Simulation summary

[r2SCAN+rVV10] monoclinic InPb4Te5 (space group C2/m): calculated density = 7.89 g/cc, decomposition energy ΔEd (compound minus competing phases) = 33 meV per atom, cohesive energy Ec = 3.18 eV/atom, DOS at EF = 0.30 per eV per atom
[r2SCAN+rVV10] fluorite-type YH2: calculated density = 4.32 g/cc, cohesive energy Ec = 3.83 eV/atom, DOS at EF = 0.214 per eV per atom; vs measured: density 4.3 g/cm³
[r²SCAN] BaTe3 (space group P-421m): calculated density = 5.96 g/cc, decomposition energy ΔEd (compound minus competing phases) = 6 meV per atom, cohesive energy Ec = 3.28 eV/atom
[r²SCAN] Y2MgGe2 (space group Cmmm): calculated density = 4.96 g/cc, decomposition energy ΔEd (compound minus competing phases) = 178 meV per atom, cohesive energy Ec = 4.24 eV/atom, DOS at EF = 0.33 per eV per atom
[r2SCAN+rVV10] orthorhombic SnDy3Se2 (space group Immm): calculated density = 8.30 g/cc, decomposition energy ΔEd (compound minus competing phases) = 0 meV per atom, DOS at EF = 0.29 per eV per atom
[r²SCAN] ZrSnO4 (space group Cmmm): calculated density = 6.05 g/cc, decomposition energy ΔEd (compound minus competing phases) = 41 meV per atom, cohesive energy Ec = 6.12 eV/atom
[r²SCAN] orthorhombic Ga6Cr2Hf3 (space group Pmmn): calculated density = 9.58 g/cc, decomposition energy ΔEd (compound minus competing phases) = 2 meV per atom, cohesive energy Ec = 4.33 eV/atom, DOS at EF = 0.49 per eV per atom
[r2SCAN+D4] Ho3AlC3 (space group P3m1): calculated density = 7.30 g/cc, decomposition energy ΔEd (compound minus competing phases) = 391 meV per atom, DOS at EF = 0.63 per eV per atom
[r2SCAN+rVV10] orthorhombic SbBF8 (space group Cmcm): calculated density = 3.69 g/cc, decomposition energy ΔEd (compound minus competing phases) = 37 meV per atom, cohesive energy Ec = 4.25 eV/atom
[r²SCAN] orthorhombic AuCs3Ge4 (space group Pmmn): calculated density = 4.99 g/cc, decomposition energy ΔEd (compound minus competing phases) = -54 meV per atom, cohesive energy Ec = 2.97 eV/atom
[r2SCAN+rVV10] orthorhombic AlBiS3 (space group Ama2): calculated density = 4.30 g/cc, decomposition energy ΔEd (compound minus competing phases) = 50 meV per atom, cohesive energy Ec = 3.91 eV/atom
[r²SCAN] NaZn2F6 (space group P-31m): calculated density = 3.90 g/cc, decomposition energy ΔEd (compound minus competing phases) = 23 meV per atom, cohesive energy Ec = 3.42 eV/atom
[r2SCAN+rVV10] monoclinic Cs2OHCl (space group P2_1/m): calculated density = 4.22 g/cc, decomposition energy ΔEd (compound minus competing phases) = 31 meV per atom, cohesive energy Ec = 3.40 eV/atom
[r2SCAN+D4] rhombohedral BiSe2 (space group R-3m): calculated density = 7.31 g/cc, decomposition energy ΔEd (compound minus competing phases) = 190 meV per atom, DOS at EF = 0.51 per eV per atom
[r2SCAN+rVV10] tetragonal GaInAg2S4 (space group I-4): calculated density = 4.83 g/cc, decomposition energy ΔEd (compound minus competing phases) = 0 meV per atom, cohesive energy Ec = 3.61 eV/atom
[r2SCAN+U+rVV10] monoclinic CuAgF3 (space group P2_1/c): calculated density = 6.22 g/cc, decomposition energy ΔEd (compound minus competing phases) = -2 meV per atom
[r2SCAN+rVV10] rhombohedral SrSiF6 (space group R-3m): calculated density = 4.17 g/cc, decomposition energy ΔEd (compound minus competing phases) = -130 meV per atom, cohesive energy Ec = 5.34 eV/atom
[r2SCAN+rVV10] tetragonal TiGeO4 (space group P-42_1m): calculated density = 5.21 g/cc, decomposition energy ΔEd (compound minus competing phases) = 46 meV per atom, cohesive energy Ec = 5.99 eV/atom
[r²SCAN] monoclinic Pd7Fe5 (space group C2/m): calculated density = 10.13 g/cc, decomposition energy ΔEd (compound minus competing phases) = 35 meV per atom, cohesive energy Ec = 4.44 eV/atom, DOS at EF = 0.63 per eV per atom
[r²SCAN] Sc4Ni3Rh (space group Pmmm): calculated density = 6.00 g/cc, decomposition energy ΔEd (compound minus competing phases) = 8 meV per atom, cohesive energy Ec = 5.05 eV/atom, DOS at EF = 0.61 per eV per atom
[r²SCAN] tetragonal Rh8Bi8O27 (space group P-4m2): calculated density = 9.14 g/cc, decomposition energy ΔEd (compound minus competing phases) = 2 meV per atom, cohesive energy Ec = 4.35 eV/atom, DOS at EF = 0.41 per eV per atom
[r²SCAN] VNi2Ir (space group P4/mmm): calculated density = 12.53 g/cc, decomposition energy ΔEd (compound minus competing phases) = 3 meV per atom, cohesive energy Ec = 5.61 eV/atom, DOS at EF = 0.63 per eV per atom
[r²SCAN] YSc3Ni4 (space group P21/m): calculated density = 5.53 g/cc, decomposition energy ΔEd (compound minus competing phases) = 30 meV per atom, cohesive energy Ec = 4.76 eV/atom, DOS at EF = 0.70 per eV per atom
[r2SCAN+rVV10] tetragonal SnHgCu2Te4 (space group I-4): calculated density = 6.69 g/cc, decomposition energy ΔEd (compound minus competing phases) = 5 meV per atom, cohesive energy Ec = 2.97 eV/atom; vs measured: SnHgCu2Te4 (tetragonal, I-42m): density 6.81 g/cm³ (calculated from lattice parameters, X-ray diffraction)
[r2SCAN+rVV10] tetragonal Ga3AuSc4 (space group P4/mmm): calculated density = 6.51 g/cc, decomposition energy ΔEd (compound minus competing phases) = 33 meV per atom, cohesive energy Ec = 4.42 eV/atom, DOS at EF = 0.53 per eV per atom
[r²SCAN] orthorhombic Pt3La4Te (space group Cmcm): calculated density = 9.53 g/cc, decomposition energy ΔEd (compound minus competing phases) = 54 meV per atom, cohesive energy Ec = 5.74 eV/atom, DOS at EF = 0.70 per eV per atom
[r²SCAN] rhombohedral V2Ca2BaO8 (space group R-3): calculated density = 4.19 g/cc, decomposition energy ΔEd (compound minus competing phases) = -10 meV per atom, cohesive energy Ec = 6.06 eV/atom
[r²SCAN] tetragonal PbEu (space group P4/mmm): calculated density = 9.58 g/cc, cohesive energy Ec = 3.24 eV/atom, DOS at EF = 0.44 per eV per atom
[r²SCAN] triclinic Pb11Cs12GeBr24Cl12 (space group P1): calculated density = 4.66 g/cc, decomposition energy ΔEd (compound minus competing phases) = 14 meV per atom, cohesive energy Ec = 3.07 eV/atom
[r2SCAN+rVV10] struvite-type TlMgAsO4·6H2O: calculated density = 3.30 g/cc, decomposition energy ΔEd (compound minus competing phases) = -1 meV per atom, cohesive energy Ec = 3.85 eV/atom
[r²SCAN] tetragonal SiO2 (space group I-42d): calculated density = 2.23 g/cc, decomposition energy ΔEd (compound minus competing phases) = 6 meV per atom, cohesive energy Ec = 6.47 eV/atom; vs measured: SiO2 (amorphous, quartz glass): density 2210 kg/m³, or 2.21 g/cm³ (293 K); SiO2 (phase not stated): cohesive energy 433 kcal/mol
[r²SCAN] trigonal SrSiTeO6 (space group P312): calculated density = 4.89 g/cc, decomposition energy ΔEd (compound minus competing phases) = 7 meV per atom, cohesive energy Ec = 5.16 eV/atom